Simulation summary

Formula & Space group & Functional & Result \\
\hline
monoclinic CuAg$_{2}$F$_{4}$ & C2/m & r²SCAN & m$_{h}$* (∥ b) 1.0 m_0; c-axis hole effective mass 6.0 m_0 \\
orthorhombic Ru$_{2}$Ca$_{2}$O$_{7}$ & Ima2 & r²SCAN & m$_{h}$* (∥ b) 3.3 m_0; a-axis hole effective mass 5.4 m_0; c-axis hole effective mass 15 m_0 \\
Ca4ZrN4 & P-1 & r²SCAN & hole effective mass at 9° from [1$\bar{1}$0] 1.7 m_0; hole effective mass at 4° from [110] 3.4 m_0; valence-band hole effective mass at an angle of 9° to the reciprocal axis c* 9.4 m_0 \\
K3VTe2Se2 & Fmm2 & r²SCAN+rVV10 & m$_{h}$* (∥ b) 0.45 m_0; c-axis hole effective mass 0.83 m_0; a-axis hole effective mass 2.2 m_0 \\